ordered Hf₀.₂₅Zr₀.₇₅O₂ (No. 115) / DFT (LDA) (remark: doubtful: it includes the strain energy of another functional's geometry) / formation energy -3.8 eV per atom
Ca₂CuS₃ (No. 174) / DFT (PBE) / density of states within about 0.2 eV of the Fermi level 0.668 states/eV per atom / spin polarisation near the Fermi level -38.23 % / largest spin moment on one atom 0.326 μB
Pd₄V₂Si₃ (No. 38) / DFT (r2SCAN) / formation energy -0.4 eV per atom
ordered Sn₀.₂₅Ge₀.₅Si₀.₂₅O₂ (No. 47), -1% [010] uniaxial strain / rigid-ion Morse (force field) / volume 10 Å³ per atom